DFT results

compound; symmetry; case; method; remark; result
intermetallic La6AgAu3; Amm2, no. 38; -; r2SCAN; -; mean distance from Ag to its 8 nearest neighbours 3.278 Å
TaSn3S6Se2; -; point defect v_Sn[0] (next to 6 S) in a sheet, 36-atom cell; EV93; -; density of states within about 0.4 eV of the Fermi level 0.265 states/eV per atom
In6P5As(100) surface; C2, no. 5; 18.8 Å film; r2SCAN+D3(BJ)-ATM; -; electron affinity 4.12 eV
intermetallic FeRh2In(110) surface; Fm-3m, no. 225; 8.7 Å film; HSE12s; -; net moment 1.24 μB/atom
potassium cadmium fluoride (KCd2F5); Immm, no. 71; (100) surface, 3.5 Å film; PBEsol; -; surface energy 0.31 J/m2
intermetallic ScV4Al8; I4/mmm, no. 139; point defect Si_Al (10-fold site), 1 in 16; PET-OMat-S (machine-learned potential); -; substitution energy -0.44 eV
cadmium zinc selenide (CdZnSe2); Pmn21, no. 31; (100) surface, 8.2 Å film; PBEsol; -; electron affinity 4.04 eV
Sr4Pb4SiGe3; Pm; -; PBEsol; -; volume 28.4 Å³/atom
intermetallic La2Ir3PtSn4; P-4m2, no. 115; point defect v_Sn[0] (site 2 of 3), 30-atom cell; PBEsol; -; density of states within about 0.4 eV of the Fermi level 0.701 states/eV per atom
NaCN4H3O; Pmma; sheet, 1 layer; r2SCAN; -; calculated smallest direct gap 5.580 eV
gadolinium vanadium oxide (GdVO3); Pnma, no. 62; -; PBEsol; not the ground state; net moment 1.78 μB/atom
magnesium cadmium zinc sulfide (Mg2CdZnS4); I-42m, no. 121; point defect Ag_Cd, 1 in 5; Hartree-Fock; doubtful; calculated widest gap near the Fermi level 7.534 eV